First-principles data

[r2SCAN+rVV10] AgBiS2 in Pnma: energy of formation = -0.29 eV/atom; vs lab value: AgBiS2 (phase not stated): formation enthalpy = -118.6 kJ/mol (298 K, EMF)
[r²SCAN] KTe2 in No. 140: energy of formation = -0.64 eV/atom
[vdW-DF3-opt2] Sb2P9 in No. 15: energy of formation = 0.06 eV/atom
[r²SCAN] Pd4Pt4Ga in I4/mmm: energy of formation = -0.21 eV/atom